When the point defect Ge_C (site 3 of 3) in Ta6C3N (R3) (1 in 12) is calculated with MACE-MPA-0 (machine-learned potential), the ΔE_sub is 3.76 eV.
We ran r2SCAN on the point defect Te_S in K2MoO2S2 (C2/c) (1 in 8) and found that its ΔE_sub is 1.17 eV.